## surface reaction H<sub>2</sub>(ad) → 2 H(ad) on Mo(110) with coadsorbed C<sub>6</sub>H<sub>6</sub> (2.3 nm⁻²), 1.75 nm² cell
RPBE//rev-vdW-DF2 results
remark: the clean surface's cell may differ in width
difference in gas-referenced transition-state energy between the covered and clean surfaces (covered − clean): 0.03 eV

## reaction Ru(C6H6)(chd)* → Ru(C6H6)* + chd* on Ru(0001) precovered with 7.5 O per nm², 1.59 nm² cell, chd: 1,3-cyclohexadiene
RPBE//rev-vdW-DF2 results
remark: the clean surface's value is doubtful; it binds differently on the clean surface
difference in gas-referenced transition-state energy between the covered and clean surfaces (covered − clean): 2.47 eV